According to r2SCAN+D3(BJ), Re3S2Se2Te2 (space group P3m1) has an electronic density of states near the Fermi level (within about 0.2 eV) of 0.807 states/eV per atom.

At the LAK level, Ag2Sb2SeS5 (space group Cm) shows an electronic density of states near the Fermi level (within about 0.2 eV) of 0.470 states/eV per atom.

According to r2SCAN+rVV10, ReZrSe4 (space group Cmmm) (on the lattice of ReTiSe4) has an electronic density of states near the Fermi level (within about 0.2 eV) of 0.792 states/eV per atom.

According to r2SCAN, the Hf-Pd compound HfPd (space group P4/nmm) has an electronic density of states near the Fermi level (within about 0.2 eV) of 0.757 states/eV per atom and an average band velocity magnitude at EF of 2.688 10⁵ m/s.

According to r2SCAN, the Nb-Ta compound Nb8Ta (space group I4/mmm) (cell parameters taken from V8Ta) has an electronic density of states near the Fermi level (within about 0.2 eV) of 1.050 states/eV per atom.

At the WC level, Ta2Ti2BiSb (tantalum titanium bismuth antimonide) (space group I4mm) shows an electronic density of states near the Fermi level (within about 0.2 eV) of 0.622 states/eV per atom.

At the WC level, CaNiPH (space group P63mc) shows an electronic density of states near the Fermi level (within about 0.2 eV) of 0.816 states/eV per atom.

At the LDA level, the Ni-Cu compound NiCu6 (space group C2/m) ([010] axis strained uniaxially by +1.5%) shows an electronic density of states near the Fermi level (within about 0.2 eV) of 0.419 states/eV per atom.

At the HSE06 level, Os4IrCoSi2 (osmium iridium cobalt silicide) (space group P-4m2) shows an electronic density of states near the Fermi level (within about 0.2 eV) of 0.461 states/eV per atom.

At the r2SCAN+rVV10 level, YSc2InN (yttrium scandium indium nitride) (space group P4/mmm) (+3% (100) biaxial strain, out-of-plane dimension fixed) shows an electronic density of states near the Fermi level (within about 0.2 eV) of 0.529 states/eV per atom.

At the BEEF-vdW level, Hf4TiN4 (hafnium titanium nitride) (space group I4/m) shows an electronic density of states near the Fermi level (within about 0.2 eV) of 0.482 states/eV per atom.

At the PBEsol level, the Hf-Ti-Rh-Au compound HfTiRhAu3 (space group P4mm) shows an electronic density of states near the Fermi level (within about 0.2 eV) of 0.727 states/eV per atom.